Calculated properties

rearranged form of bare monoclinic HfO2(001), then modified (added HCl: 2.8 per nm²), recoil ejection of HfCl from the surface, kick along the outward normal to the group HfCl as a whole, which has 5 Hf-O bonds to the surface and whose Hf lies 2.05 Å below the highest atom, 1.06 nm² cell at 0 K
functional: r²SCAN molecular dynamics
remark: not checked against measurements
est. post-escape outward K.E. of HfClO(OH) (recoil energy 17.85 eV): 1.14 eV
est. post-escape outward K.E. of HfClO(OH) (recoil energy 19.03 eV): 4.01 eV
est. post-escape outward K.E. of HfClO(OH) (recoil energy 21.62 eV): 8.03 eV
est. post-escape outward K.E. of HfClO(OH) (recoil energy 27.91 eV): 15.06 eV